First-principles data

When Mo3VC3 (Pm-3m, no. 221) is calculated with DFT-r2SCAN, the bulk modulus B is 323 GPa.

We ran DFT-r2SCAN on Pt3Ni5 (R-3m, no. 166) and found that its bulk modulus B is 215 GPa.

We ran DFT-r2SCAN on AlIn2Rh3 (P2/m, no. 10) and found that its bulk modulus B is 180 GPa.

When Al4CuLi2Si2 (I4/mmm, no. 139) is calculated with DFT-r2SCAN, the bulk modulus B is 61 GPa.